compound; space group; theory; result
monoclinic K₂CdGeSe₃S; Cm, no. 8; DFT-LDA; hole mass (harmonic mean over directions) 0.881 m_e
tetragonal ordered Mg₀.₅Zn₀.₅GeP₂; I-4, no. 82; SCAN+rVV10; volume 20.7 Å³/atom